{"compound": "ScRhNiSi3", "space_group": "C2/m", "system": "Ga substituting for Si (3-fold site), 1 in 24", "method": "vdW-DF-cx", "N(E) within ~0.4 eV of EF [states/eV per atom]": 0.379}
{"compound": "Au1 Ga1 Zr6", "space_group": "Pm-3", "system": "Si_Ga defect, 1-in-4 replacement", "method": "HSE06", "N(E) within ~0.4 eV of EF [states/eV per atom]": 0.687}